Calculated properties

Sb2SeTe2 (space group P-1), Cl substituting for Se (6-fold site), 1 in 6 / OFR2 / calculated energy gap between occupied and unoccupied states 0.000 eV
BeBaPH(112̄0) (space group P3m1, #156), film thickness 6.0 Å / HSE06 hybrid DFT / E_vac − E_VBM 4.02 eV
La3IrO7 (space group Cmcm) / r2SCAN+rVV10 / net magnetization 0.18 Bohr magnetons per atom
BeMg₅S₃Te₃ (space group Cm, #8) / rSCAN (remark: doubtful: it includes the strain energy of another functional's geometry) / formation energy per atom -1.23 eV per atom
ZnRh₂Ba (space group R3̄m, #166) / DFT-LDA / DOS within ~0.2 eV of E_F 0.739 states/eV per atom / average band velocity magnitude at E_F 1.955 10⁵ m/s
VBaS₃ (space group C222₁, #20) / r2SCAN meta-GGA / DOS within ~0.2 eV of E_F 0.337 states/eV per atom / spin polarisation near the Fermi level 78.72 % / largest atomic spin magnetic moment 1.025 Bohr magnetons
TaRh2Zn (space group I4/mmm), Ga substituting for Zn, 1 in 8 / HSE06 hybrid DFT / DOS within ~0.4 eV of E_F 0.260 states/eV per atom
Zn₂CdMgTe₄ (space group Pm, #6) / WC / calculated widest band gap in the vicinity of the Fermi level 1.090 eV / calculated energy gap between occupied and unoccupied states 1.090 eV
Cs₂N₃Cl (space group P4/mbm, #127) / mTASK / calculated band gap 6.09 eV
Bi₃ScSe₆ (space group P2₁/m, #11) / PET-OMAD-S (machine-learned potential) / cell volume per atom 26.7 Å3/atom
Sn₄AuNi₂ (space group R3̄m, #166), neutral Niᵢ defect, 28-atom supercell / HSE06 hybrid DFT / DOS within ~0.4 eV of E_F 0.281 states/eV per atom
Re₆Cs₄Se₁₃ (space group C2/c, #15) / HSE06 hybrid DFT / calculated widest band gap in the vicinity of the Fermi level 1.867 eV / calculated energy gap between occupied and unoccupied states 1.867 eV